crystal  symmetry  case  method  remark  result
Y2Pt2SiTe  R3m, no. 160  -  PBEsol  doubtful  density of electronic states g(E) within roughly 0.2 eV on either side of the Fermi level 0.036 states/eV per atom
ScInSe2Te  R3m, no. 160  with the lattice vectors of ScGaSe2Te  PBE+D3(BJ)  doubtful  density of electronic states g(E) within roughly 0.2 eV on either side of the Fermi level 0.181 states/eV per atom
V3Sb2  R-3m  +2% biaxial strain in the (0001) plane  revTPSS  -  density of electronic states g(E) within roughly 0.2 eV on either side of the Fermi level 0.906 states/eV per atom
Hf2ZrCN2  P-3m1, no. 164  +3% uniaxial deformation along [0001]  PBEsol  -  density of electronic states g(E) within roughly 0.2 eV on either side of the Fermi level 0.265 states/eV per atom; elastic strain energy 12.59 meV/atom; uniaxial stress (tension positive) 11.44 GPa